Computed values

According to r2SCAN, Al₂Cu₃Sc (P-3m1, #164) has a bulk elastic modulus of 110 GPa.
According to r2SCAN, BaO₆V₂ (C222, #21) has a computed bandgap energy of 3.15 eV.
At the r2SCAN level, Bi₂La₄Te (I4/mmm, #139) shows a mean atomic volume of 35.2 Å³ per atom.
At the r2SCAN level, La2Co2Ge2C (C2/m) shows a net spin moment of 0.00 μB/atom.
According to RPBE, the (100) face of B₆Ga₃Ni₂₀ (Fm-3m, #225) (non-spin-polarized) has a work function of 4.53 eV.
According to HSE06, As₃In₅Se₃ (Cm, #8) has a mean atomic volume of 29.4 Å³ per atom.
According to r²SCAN+rVV10, NaRhTe₂ (P-3m1, #164) has a mean atomic volume of 24.7 Å³ per atom.
At the HSE06 level, Mg2HgSe3 (Cc) shows a computed smallest direct band-gap energy E_g,dir of 2.16 eV and a computed E_gap with SO coupling of 2.05 eV.
According to r2SCAN, Er₂Ge₇Rh₁₂ (P-6, #174) (remark: 4f moments left out) has a net spin moment of 0.00 μB/atom.
According to r2SCAN, the (10-12) face of corundum-type Mg₄O₉Ta₂ (on: cation) has a ΔE_ads(H₂O) at a metal/metalloid cation site of -1.27 eV, a ΔE_ads(NH₃) at a metal/metalloid cation site of -1.22 eV and a relative energy of adsorption ΔE_ad(H₂O) − ΔE_ad(NH₃) at a surface metal or metalloid ion of -0.05 eV.
At the r2SCAN level, Ca₇IrO₃₂Sn₁₆ (P1, #1) shows an enthalpy of formation of -1.95 eV atom⁻¹.
Measurements on As2Cd (I4122) find a formation enthalpy of -4.2 kcal/mol (298 K). According to r2SCAN, As₂Cd (I4₁22, #98) has an enthalpy of formation of -0.15 eV atom⁻¹.
At the r2SCAN level, ordered GdI₀.₅Cl₂.₅ (Pm, #6) (remark: the magnetic order is undecided) shows a net spin moment of 1.75 μB/atom.
According to r2SCAN, Al₃Zr₂ (Fdd2, #43) has a mean atomic volume of 18.6 Å³ per atom.
At the HSE06 level, Mo₂O₈Zr (C2/m, #12) shows a computed bandgap energy of 4.27 eV.
According to r2SCAN, the (101) face of Ag₂BaRbTe₄ (I4mm, #107) (remark: perhaps lowered by a distortion) has a surface energy σ of 0.35 J/m2.
At the r2SCAN level, NbTe₄ (P4/mcc, #124) shows a net spin moment of 0.00 μB/atom.
At the r2SCAN level, Fe₄Mn₃ (I4/mmm, #139) shows a mass density of 7.29 g/cc, an energy above the convex hull of competing phases of 62 meV/atom, an atomization energy per atom of 3.99 eV atom⁻¹ and a Fermi-level density of states of 0.75 per eV per atom.
According to r²SCAN+U, Fe₂Mg₂O₂₄P₆TiZr (R3, #146) has a computed bandgap energy of 2.92 eV.
At the r²SCAN+rVV10 level, P₁₆PdSb₁₆Sn₁₆Zn₁₅ (P1, #1) shows a mass density of 5.36 g/cc, an energy above the convex hull of competing phases of 49 meV/atom, an atomization energy per atom of 3.05 eV atom⁻¹ and a Fermi-level density of states of 0.00 per eV per atom.
As measured, BaSi (Cmcm) has a density of 4.433 g/cm³ (X-ray). At the r2SCAN level, BaSi (Cmcm, #63) (non-spin-polarized) shows a mass density of 4.35 g/cc, an atomization energy per atom of 3.88 eV atom⁻¹ and a Fermi-level density of states of 0.239 per eV per atom.
At the r2SCAN level, AgNbRb₂S₄ (Fddd, #70) shows an enthalpy of formation of -1.21 eV atom⁻¹.
According to RPA, on RPBE's structures, the (20-1) face of Ag₂Au₂Zn (C2/c, #15) has an adsorption energy of CO in the random phase approximation of -0.16 eV.
At the r2SCAN level, the (100) face of L12 Ag₃Mg (Pm-3m, #221) shows a surface energy σ of 1.00 J/m2.
According to r2SCAN, C15b GdMgNi₄ has a bulk elastic modulus of 131 GPa.
At the r²SCAN+rVV10 level, B₄CrLu (Cmmm, #65) (non-spin-polarized) shows a mass density of 8.09 g/cc, an atomization energy per atom of 6.30 eV atom⁻¹ and a Fermi-level density of states of 0.06 per eV per atom.
At the r2SCAN level, the (103) face of As₂Sc₃Se (Immm, #71) shows a work function of 3.43 eV.
According to r²SCAN+U, CoO₅₆P₁₆W₇ (P-1, #2) (remark: the magnetic order is undecided) has a maximum local moment m_max of 2.68 Bohr magnetons, a magnetic polarization J of 0.17 T and an E(lowest non-FM order) − E(FM) of -1 meV per magnetic atom.
According to r2SCAN, a Cl interstitial defect (Clᵢ) in Lu₂O₅Zr (Cmcm, #63) has an interstitial chlorine binding energy of -1.15 eV, a V(host + one Cl atom) − V(host) of 2.3 Å³ and a change in total cell magnetisation on addition of one chlorine atom of 1 Bohr magnetons.
According to HSE06, BiInSe (Pnma, #62) has a valence band complexity factor N_v*K* from HSE06 of 5.6, a hole mass m_h along the lowest-mass direction with the HSE06 hybrid functional of 0.11 m₀, a maximum effective mass of holes over all directions with the HSE06 hybrid functional of 1.13 m₀, a minimum same-k energy spacing between the topmost valence band and the next near the valence band maximum in HSE06 of 0.03 eV, an assured hole Fermi surface complexity factor (HSE06) of 5.6 and an assured valence-band density of states effective mass at the HSE06 level of 0.87 m₀.
According to r²SCAN+U+rVV10, Gd2NiO4 (I4/mmm) has a shear modulus of 75 GPa and a tensile modulus of 197 GPa.
At the r2SCAN level, DyPd2Si2 (I4/mmm) shows an elongation of the equilibrium crystal shape of 1, an equilibrium morphology flatness of 1.161, a Wulff area ratio A_{hkl}/A_total for the dominant form of 45 %, a Wulff-averaged surface energy of 1.46 J/m2, a formation energy of a 5 nm nanoparticle of -0.785 eV atom⁻¹ and a Wulff shape sphericity Ψ of 0.94.